compound  symmetry  theory  result
triclinic NaHg₂MnCl₈  P-1  r2SCAN+U+rVV10 shifted to the HSE06 gap  refractive index n at 42° from [010] (λ = 589 nm) 1.98; n at 589 nm along the indicatrix axis 31° from the crystallographic c axis 2.18; refractive index at 589 nm for light polarized at 28° to a 2.25
tetragonal BiAlSCl₄  I-4  r2SCAN+rVV10 shifted to the HSE06 gap  n_⊥c (λ = 589 nm) 2.12; n_c(589 nm) 2.14
monoclinic KNa₄SnSb₃  P2₁/c  r2SCAN+rVV10 shifted to the HSE06 gap  RI at 589 nm (along b) 3.00; n at 589 nm along the indicatrix axis 8° from the crystallographic c axis 3.01; refractive index n for 589 nm light polarised nearly normal to the b–c plane 3.68
Y4Ti2Nb2O15  Imm2  r2SCAN shifted to the HSE06 gap  refractive index along the a axis at 589 nm 2.34; RI at 589 nm (along b) 2.27; n_c(589 nm) 2.27
rhombohedral KLi₂AcCl₆  R3  r2SCAN+rVV10 shifted to the HSE06 gap  n_⊥c (λ = 589 nm) 1.79; n_c(589 nm) 1.77
tetragonal Tl₂PbI₂Br₂  I4/mmm  r2SCAN shifted to the HSE06 gap with spin–orbit coupling  n_⊥c (λ = 589 nm) 2.44; n_c(589 nm) 3.05
Bi6MgO7(PO4)2  C2  r2SCAN shifted to the HSE06 gap with spin–orbit coupling  refractive index n for 589 nm light polarised nearly normal to the b–c plane 2.16; RI at 589 nm (along b) 2.21; n at 589 nm along the indicatrix axis 4° from the crystallographic c axis 2.22
rhombohedral Na₄Pm₃PuS₈  R-3m  r2SCAN shifted to the HSE06 gap  n_⊥c (λ = 589 nm) 2.35; n_c(589 nm) 2.16
monoclinic K₂PbSeS  P2₁/m  r2SCAN+rVV10 shifted to the HSE06 gap  refractive index at 589 nm for light polarized at 12° to a 2.38; n at 589 nm along the indicatrix axis 25° from the crystallographic c axis 2.90; RI at 589 nm (along b) 2.94
orthorhombic CaMg₂CrN₄  Pmn2₁  r2SCAN shifted to the HSE06 gap  refractive index along the a axis at 589 nm 2.63; RI at 589 nm (along b) 2.59; n_c(589 nm) 2.59
orthorhombic CaLaAgSe₃  Cmcm  r2SCAN+rVV10 shifted to the HSE06 gap  refractive index along the a axis at 589 nm 2.87; RI at 589 nm (along b) 2.89; n_c(589 nm) 2.82
Ba2InGaO5  Imma  r2SCAN shifted to the HSE06 gap  refractive index along the a axis at 589 nm 1.97; RI at 589 nm (along b) 1.99; n_c(589 nm) 1.99